| formula | symmetry | system | method | remark | site-projected net spin of p character (PAW sphere) [electrons] |
|---|---|---|---|---|---|
| θ-aluminum(III) oxide | - | Mg_Al-Si_Al, charge -1, spin 1/2, on the Al site with 4 O at a mean 1.77 Å and the Al site with 6 O at a mean 1.93 Å, about C1 symmetry, nucleus: O with 1 Si at 1.71 Å and 2 Al at 1.87 to 1.90 Å, 1.71 Å from the atom with the most spin | HSE06 | this charge is never the stable one | 0.042 |
| periclase (magnesium monoxide) | - | N_O-V_Mg, charge 0, spin 1/2, about Cs symmetry, nucleus: O with 5 Mg at 1.99 to 2.06 Å, 2.99 Å from the atom with the most spin | HSE06 | this charge is never the stable one | 0.018 |
| h-boron nitride | - | O_N-Si_B, at the measured lattice, charge -1, spin 1/2, about C1 symmetry, nucleus: O with 2 B at 1.39 to 1.40 Å, part of the defect, 2.37 Å from the atom with the most spin | HSE06 | this charge is never the stable one | 0.041 |
| wurtzite aluminium nitride | P6₃mc | Si_Al-V_N, charge -1, spin 1/2, about Cs symmetry, nucleus: N with 4 Al at 1.88 to 2.00 Å, 2.0 Å from the atom with the most spin, mean of 2 alike | HSE06 | - | 0.017 |
| β-trisilicon tetranitride | P6₃/m | Hf_Si-Si_N, charge 0, spin 1/2, on the N site with 3 Si at a mean 1.74 Å, about C1 symmetry, nucleus: N with 3 Si at 1.71 to 1.72 Å, 3.87 Å from the atom with the most spin | HSE06 | - | 0.014 |
| β-gallium sesquioxide | - | Al_Ga-Fe_Ga, charge 0, spin 5/2, on the Ga site with 6 O at a mean 2.00 Å and the Ga site with 6 O at a mean 2.00 Å, about C1 symmetry, nucleus: O with 3 Ga at 1.86 to 2.08 Å and 1 Fe at 2.05 Å, 2.05 Å from the atom with the most spin | HSE06 | - | 0.068 |
| HfO2 | Pca21 | Al on Hf's site next to Si on Hf's site, charge 0, spin 1/2, about C1 symmetry, nucleus: O with 1 Si at 1.66 Å and 2 Hf at 2.19 to 2.34 Å, 2.57 Å from the atom with the most spin | HSE06 | a lower, rearranged state exists; the electron may be partly the host's own | 0.052 |
| sinoite (disilicon dinitride oxide) | - | Sc_Si, charge 0, spin 1/2, about C1 symmetry, nucleus: N with 2 Si at 1.66 to 1.68 Å and 1 Sc at 1.99 Å, 3.04 Å from the atom with the most spin | HSE06 | - | 0.026 |
| monoclinic ZrO2 | P21/c | Si on Zr's site next to Ti on Zr's site, charge -1, spin 1/2, about C1 symmetry, nucleus: O with 1 Ti at 2.01 Å and 2 Zr at 2.08 to 2.12 Å, 2.01 Å from the atom with the most spin | HSE06 | - | -0.003 |
| low quartz (silicon(IV) oxide) | - | C_Si-Hf_Si, charge +1, spin 1/2, about C1 symmetry, nucleus: O with 1 C at 1.30 Å and 1 Si at 1.69 Å, 2.74 Å from the atom with the most spin | HSE06 | - | 0.009 |
| wurtzite gallium mononitride | - | Pd_Ga, charge +1, spin 1, about C3v symmetry, nucleus: N with 1 Pd at 1.97 Å and 3 Ga at 2.00 Å, 1.97 Å from the atom with the most spin | HSE06 | - | -0.002 |
| antiferrodistortive strontium titanium trioxide | - | Na_Sr-Sc_Ti, charge -1, spin 1/2, about C1 symmetry, nucleus: O with 2 Ti at 1.92 to 2.01 Å and 2 Sr at 2.65 to 2.71 Å, 2.7 Å from the atom with the most spin | HSE06 | this charge is never the stable one; some of the distortion may be the host's own | 0.034 |